Simulation summary

When orthorhombic Mo<sub>3</sub>W<sub>4</sub> [Fmm2] (-1.5% biaxial strain in (001), no Poisson relaxation) is calculated with DFT-PBEsol, the DOS near E<sub>F</sub> (about ±0.2 eV) is 0.534 states/eV per atom, the strain energy per atom is 16.55 meV/atom and the mean biaxial stress (tension positive) is -11.52 GPa.
When tetragonal Pd<sub>3</sub>Pt<sub>3</sub>Fe<sub>2</sub> [P4mm] is calculated with TPSS, the DOS near E<sub>F</sub> (about ±0.2 eV) is 0.937 states/eV per atom, the degree of spin polarisation around E<sub>F</sub> is -39.07 % and the maximum local spin moment is 3.250 μ_B.
We ran DFT (LDA) on rhombohedral vanadium sesquioxide (under +4.5% shear between [0001] and [1-100]) (remark: doubtful) and found that its DOS near E<sub>F</sub> (about ±0.2 eV) is 0.457 states/eV per atom and its degree of spin polarisation around E<sub>F</sub> is 6.95 %.
We ran DFT (r2SCAN) on NiCuAl2 [P4mm] and found that its DOS near E<sub>F</sub> (about ±0.2 eV) is 0.303 states/eV per atom and its avg. Fermi velocity v<sub>F</sub> is 6.917 10⁵ m/s.
We ran RPBE on tetragonal CrNbN [P4/nmm] and found that its DOS near E<sub>F</sub> (about ±0.2 eV) is 0.395 states/eV per atom.
We ran PBE+D3 on Cd2SSe [R-3m] (remark: doubtful: the average over energy may be far from the value at the Fermi level itself, and can even change the other way) and found that its DOS near E<sub>F</sub> (about ±0.2 eV) is 0.107 states/eV per atom.
When orthorhombic SnAg<sub>2</sub>Au [Amm2] is calculated with r2SCAN+rVV10, the DOS near E<sub>F</sub> (about ±0.2 eV) is 0.264 states/eV per atom.
When rhombohedral Al<sub>4</sub>C<sub>2</sub>Ge [R3m] is calculated with rev-vdW-DF2, the DOS near E<sub>F</sub> (about ±0.2 eV) is 0.260 states/eV per atom.
We ran SCAN on GaBSb2 [R3m] and found that its DOS near E<sub>F</sub> (about ±0.2 eV) is 0.047 states/eV per atom.
We ran DFT (r2SCAN) on Pt2AgZn [Pmmm] (+2% biaxial strain in the (100) plane) and found that its DOS near E<sub>F</sub> (about ±0.2 eV) is 0.334 states/eV per atom, its avg. Fermi velocity v<sub>F</sub> is 8.327 10⁵ m/s and its mean biaxial stress (tension positive) is 4.657 GPa.
We ran DFT (LDA) on Zr3Ti3Hg2 [R32] and found that its DOS near E<sub>F</sub> (about ±0.2 eV) is 0.716 states/eV per atom.
We ran DFT-PBE on tetragonal Ca<sub>2</sub>Na<sub>4</sub>CS<sub>2</sub> [P4/mmm] and found that its DOS near E<sub>F</sub> (about ±0.2 eV) is 0.975 states/eV per atom, its C<sub>11</sub> is 67.29 GPa, its C<sub>12</sub> is 25.22 GPa, its C<sub>13</sub> is 18.06 GPa, its C<sub>33</sub> is 24.68 GPa and its C<sub>44</sub> is 16.03 GPa.
When K2ZnHgBr6 [P4/mmm] (at 4.5 GPa) is calculated with DFT-PBEsol, the DOS near E<sub>F</sub> (about ±0.2 eV) is 0.054 states/eV per atom.
We ran vdW-DF-cx on tetragonal Rh<sub>6</sub>WTa [P4/mmm] (same cell size and shape as TaWCo<sub>6</sub>) and found that its DOS near E<sub>F</sub> (about ±0.2 eV) is 0.420 states/eV per atom.
We ran WC on AgCuCoSn [F-43m] (at 5 GPa) and found that its DOS near E<sub>F</sub> (about ±0.2 eV) is 0.692 states/eV per atom, its avg. Fermi velocity v<sub>F</sub> is 4.741 10⁵ m/s and its degree of spin polarisation around E<sub>F</sub> is -17.61 %.
When orthorhombic SnIn<sub>3</sub>Cu<sub>4</sub> [Pmm2] is calculated with DFT-PBE, the DOS near E<sub>F</sub> (about ±0.2 eV) is 0.332 states/eV per atom.